Calculated properties

When the (11-20) CaPbS2 surface (R-3m) (t_film = 4.1 Å) is calculated with HSE06@PBE, the electron affinity is 2.1 eV. When the (10-10) surface of CsICl2 (R-3m) (5.4 Å film) is calculated with DFT (r2SCAN), the electron affinity is 3.7 eV. We ran DFT (LDA) on an isolated sheet of 2H-WTe2 (P63/mmc) (3-layer) and found that its electron affinity is 3.8 eV. We ran r2SCAN+D3(BJ) on a sheet of ScHO2 (Cmc21) (1 layer) and found that its electron affinity is 0.7 eV.